DFT results

## α-cristobalite SiO<sub>2</sub>(101) with 4.9 NH<sub>2</sub> per nm², etch step (*O)2SiF2 + HCl(g) → (*O)SiClF2 + *OH (HCl breaking the Si-O back bond; once the site has reacted with 1 HF), 1.63 nm² slab model
transition-state theory on r²SCAN+rVV10 results
remark: this method missed its lab check on barriers; the surface is metastable, as it has a lower form
log₁₀ of the barrier-crossing rate (s⁻¹ per free site) from the gas phase at 250 °C and 1 Torr: -7.2
log₁₀ of the barrier-crossing rate (s⁻¹ per free site) from the gas phase at 600 °C and 1 Torr: -3.5